DFT results

| formula | space group | system | functional | lowest q = 0 optical phonon frequency ν_opt (minus sign if imaginary) [cm^-1] |
|---|---|---|---|---|
| rhombohedral FeAuNi2 | R-3m | - | SevenNet-0 (machine-learned potential) | 27.58 |
| tetragonal InLiS | P4/mmm | - | MACE-MPA-0 (machine-learned potential) | -63.92 |
| trigonal ordered Ge0.25Si0.75 | P3m1 | -2% equibiaxial strain in (10-10) | DFT (PBE) | 76.31 |
| BC8 Ge | - | at 3 gigapascals | GFN1-xTB (tight binding) | 70.87 |
| GaP | - | [110] axis strained uniaxially by -1% | r2SCAN meta-GGA | 361.6 |
| marcasite-type RuP2 | - | - | DFT-LDA | 193.4 |
| cubic PtInAl | F-43m | (001)-plane biaxial strain: +3.6%, cell clamped out of plane | DFT-LDA | 137.3 |
| tetragonal LaBiAl2O6 | I-42m | - | MACE-MPA-0 (machine-learned potential) | -120.3 |
| trigonal ordered In0.5Ga0.5N | P3m1 | [0001] axis strained uniaxially by +2.4% | PBE+D3 | 96.88 |
| trigonal GaAlBAs3 | P3m1 | - | DFT (PBE) | 60.33 |
| orthorhombic Ca2Si | Pnma | +5.4% [100]/[010] shear strain | DFT (PBEsol) | 92.00 |
| tetragonal Cd2ZnS2Se | I-4m2 | -0.5% equibiaxial strain in (001) | DFT (PBEsol) | 40.13 |